First-principles data

- BiGa$_2$Se$_4$ in No. 126: r2SCAN+rVV10 rms displacement at 298 K (Bi, c) 0.111 Å, rms displacement at 298 K (Bi, perpendicular to c) 0.117 Å, rms displacement at 298 K (Ga, c) 0.090 Å, rms displacement at 298 K (Ga, perpendicular to c) 0.121 Å, rms displacement at 298 K (Se, c) 0.107 Å, rms displacement at 298 K (Se, perpendicular to c) 0.113 Å
- NaLa2RuO6 in P21/c: r2SCAN rms displacement at 298 K (Na, a) 0.089 Å, rms displacement at 298 K (Na, b) 0.088 Å, rms displacement at 298 K (Na, c) 0.083 Å, rms displacement at 298 K (La, a) 0.082 Å, rms displacement at 298 K (La, b) 0.076 Å, rms displacement at 298 K (La, c) 0.080 Å
- Ca$_3$Sc$_2$(SeO$_3$)$_6$ in No. 167: r2SCAN rms displacement at 298 K (Ca, c) 0.109 Å, rms displacement at 298 K (Ca, perpendicular to c) 0.094 Å, rms displacement at 298 K (Sc, c) 0.099 Å, rms displacement at 298 K (Sc, perpendicular to c) 0.083 Å, rms displacement at 298 K (Se, c) 0.099 Å, rms displacement at 298 K (Se, perpendicular to c) 0.092 Å
- Ca$_4$HoO(BO$_3$)$_3$ in No. 8: r2SCAN rms displacement at 298 K (B, a) 0.081 Å, rms displacement at 298 K (B, b) 0.084 Å, rms displacement at 298 K (B, c) 0.082 Å, rms displacement at 298 K (O, a) 0.104 Å, rms displacement at 298 K (O, b) 0.115 Å, rms displacement at 298 K (O, c) 0.104 Å
- FeScTeO6 in P42nm: r2SCAN+U rms displacement at 298 K (O, c) 0.066 Å, rms displacement at 298 K (O, perpendicular to c) 0.078 Å
- Mg$_{30}$MnFeO$_{32}$ in No. 47: r2SCAN+U rms displacement at 298 K (Fe, a) 0.063 Å, rms displacement at 298 K (Fe, b) 0.059 Å, rms displacement at 298 K (Fe, c) 0.059 Å, rms displacement at 298 K (O, a) 0.063 Å, rms displacement at 298 K (O, b) 0.063 Å, rms displacement at 298 K (O, c) 0.063 Å
- SrCaSi in No. 62: r2SCAN rms displacement at 298 K (Si, a) 0.107 Å, rms displacement at 298 K (Si, b) 0.102 Å, rms displacement at 298 K (Si, c) 0.104 Å
- FeOF in No. 62: r2SCAN+U rms displacement at 298 K (Fe, a) 0.078 Å, rms displacement at 298 K (Fe, b) 0.066 Å, rms displacement at 298 K (Fe, c) 0.084 Å, rms displacement at 298 K (O, a) 0.097 Å, rms displacement at 298 K (O, b) 0.074 Å, rms displacement at 298 K (O, c) 0.091 Å